DFT results

Crystal	Space group	System	Method	Vacuum work function [eV]
BeCu	Pm-3m, cubic	(110) surface, slab thickness = 9.4 Å	r²SCAN+D4	5.19
MoTi₄	P2₁/m, monoclinic	(010) surface, slab thickness = 4.4 Å	HSE06	3.89